Simulation summary

sodium lithium gallium arsenide Na2LiGaAs2 (space group Cmce), (110) surface, top layer Na, then As and Li; r2SCAN meta-GGA; calculated gap at face: 1.19 eV
barium indium aluminum oxide Ba2InAlO5 (space group P6_3/mmc), (10-10) surface, top layer half a layer of O, then Ba3In2O2, 4 O and Ba2Al4O4; r2SCAN meta-GGA; calculated gap at face: 2.48 eV
bismuth ruthenium oxide Bi4Ru2O11 (space group P-1), (001) surface, top layer half a layer of O, then O; r2SCAN meta-GGA; calculated gap at face: 0.00 eV
Sr4Ga(CN2)N3 (space group P21/c), (001) surface, ending in half a plane of Sr over half a plane of Sr, N, 2 N, Sr, SrGaCN, N, N, SrGaCN, Sr, 2 N, N and 2 Sr; r2SCAN meta-GGA; calculated gap at face: 1.14 eV
Cr2TeO6 (space group P4_2/mnm), (100) surface, top layer 3 O, then Cr2Te; r²SCAN+U; calculated gap at face: 1.47 eV
silver iron molybdenum oxide AgFe2Mo3O12 (space group P-1), (001) surface, top layer 2 O, then O and FeO; r²SCAN+U; calculated gap at face: 0.76 eV
rynersonite (CaTa2O6), (201) surface, top layer 2 O, then 2 O and Ca; r2SCAN meta-GGA; calculated gap at face: 3.44 eV
C4H7N8NaO3 (space group P-1), (001) surface, ending in O over NaH; r²SCAN+rVV10; calculated gap at face: 3.79 eV
VRhAs (space group Pnma), (001) surface, ending in V over As; r2SCAN meta-GGA; calculated gap at face: 0.00 eV
barium chromium oxide Ba3Cr2O8 (space group C2), (001) surface, top layer Ba, then 3 O; r²SCAN+U; calculated gap at face: 0.28 eV
strontium calcium copper arsenide SrCaCu2As2 (space group P-3m1), (10-11) surface, top layer half a layer of Ca, then Cu; r2SCAN meta-GGA; calculated gap at face: 0.12 eV
SrC2O2N2 (space group R3c), (11-20) surface, top layer O, then O and Sr; r2SCAN meta-GGA; calculated gap at face: 4.13 eV
yttrium manganese aluminum oxide YMnAlO5 (space group Pbam), (010) surface, top layer half a layer of Y, then half a layer of O, half a layer of O, half a layer of Y and Al; r²SCAN+U; calculated gap at face: 1.13 eV
HoPO4 (space group I4_1/amd), (110) surface, top layer 2 O, then HoP; r2SCAN meta-GGA (remark: 4f levels left out); calculated gap at face: 5.55 eV
Ca2CoWO6 (space group P21/c), (10-1) surface, ending in O over O; r²SCAN+U; calculated gap at face: 2.63 eV
AgBS2 (space group C2/c), (11-1) surface, top layer S, then B; r²SCAN+rVV10; calculated gap at face: 1.66 eV
BiCuOSe (space group P4/nmm), (101) surface, top layer Bi, then CuO; r2SCAN meta-GGA; calculated gap at face: 0.56 eV
strontium zinc phosphide SrZn2P2 (space group P-3m1), (10-12) surface, top layer P, then Zn; r2SCAN meta-GGA; calculated gap at face: 1.09 eV
scheelite-type LiScF4, (001) surface, top layer 2 F, then LiSc; r2SCAN meta-GGA; calculated gap at face: 6.67 eV
gallium tin telluride Ga2SnTe (space group I-42d), (110) surface, top layer half a layer of Ga2SnTe, then Ga2SnTe and Ga2SnTe; r²SCAN+rVV10; calculated gap at face: 0.00 eV
Lu2Cu(SO4)2(TeO3)2 (space group P-1), (010) surface, top layer O, then 2 O; r2SCAN meta-GGA; calculated gap at face: 1.56 eV
AgBF4 (space group Pnma), (100) surface, top layer F, then Ag; r2SCAN meta-GGA; calculated gap at face: 3.70 eV
magnesium mercury cadmium selenide MgHg2CdSe4 (space group I-42m), (001) surface, top layer half a layer of Hg, then 2 Se; r²SCAN+rVV10; calculated gap at face: 0.64 eV
C14H8N2O6U (space group P-1), (01-2) surface, top layer O, then H; r²SCAN+rVV10; calculated gap at face: 1.37 eV
barium praseodymium zinc oxide BaPr2ZnO5 (space group I4/mcm), (112) surface, top layer half a layer of Zn2O2, then O; r2SCAN meta-GGA (remark: 4f levels left out); calculated gap at face: 3.45 eV
ZrAuIn (space group F-43m), (100) surface, ending in half a plane of Au over ZrIn; r2SCAN meta-GGA; calculated gap at face: 0.00 eV
HfO2 (space group P42/nmc), (001) surface, ending in O over Hf; r2SCAN meta-GGA; calculated gap at face: 4.59 eV
C4H16I4N2O2Pb (space group P21/c), (001) surface, ending in H over HI; r²SCAN+rVV10; calculated gap at face: 2.28 eV
SiO2 (space group I-42d), (110) surface, top layer O, then Si; r2SCAN meta-GGA; calculated gap at face: 4.51 eV
Cu2UO2(PO4)2 (space group C2/m), (001) surface, ending in half a plane of Cu over O; r2SCAN meta-GGA; calculated gap at face: 1.28 eV
rubidium nickel bromide RbNiBr3 (space group P6_3/mmc), (11-20) surface, top layer half a layer of RbNiBr, then Br; r²SCAN+U+rVV10; calculated gap at face: 1.87 eV
CsDyZnSe3 (space group Cmcm), (010) surface, ending in Cs over 2 Se; r²SCAN+rVV10 (remark: 4f levels left out); calculated gap at face: 2.52 eV